chalcopyrite zinc tin diphosphide [I-42d, tetragonal]
functional: M06-HF
calculated band gap: 5.83 eV
expt.: band gap = 1.45 eV (chalcopyrite)